Calculated properties

r2SCAN+rVV10 predicts that Ba₃AlS₄Cl in Pnma, No. 62 (temperature: 300 K) has a 50% thermal conductivity accumulation frequency at 100 nm grain size of 37 cm⁻¹ and a 90% thermal conductivity accumulation frequency at 100 nm grain size of 113 cm⁻¹.